Simulation summary

1. CaCs2I4(100) [I4/mmm], 12.1 Å film: SevenNet-0 (machine-learned potential) γ_surf 0.0 J/m²
2. In2Cu2NiRhZr2 [P-4m2], neutral V_{Rh} center, 32-atom cell: r²SCAN+rVV10 mean density of states in a window of roughly ±0.4 eV centred on EF 0.531 states/eV per atom
3. PdKCsH6 [F-43m]: WC average electron effective mass 0.86 m_0
4. Al2Ga6As7Sb [Pmm2], neutral V_{Ga} center (site 3 of 3), 32-atom cell, from the pure elements: mBEEF (remark: doubtful: it includes the strain energy of another functional's geometry) formation enthalpy 3.5 eV
5. Mo2Y2Ge2C(100) [C2/m], 4.6 Å film: hybrid DFT (HSE06) mean density of states in a window of roughly ±0.2 eV centred on EF 0.339 states/eV per atom
6. InPd2Hf, slab cut parallel to the (110) plane, about 10 Å thick: mTASK mean density of states in a window of roughly ±0.2 eV centred on EF 0.429 states/eV per atom
7. ZnCu2SiSe2Te2 [Fmm2]: BEEF-vdW enthalpy of formation -0.3 eV atom⁻¹
8. Ba2Ag6As5 [I4/mmm], neutral Ba vacancy, 26-atom cell: r²SCAN+SOC mean density of states in a window of roughly ±0.4 eV centred on EF 0.288 states/eV per atom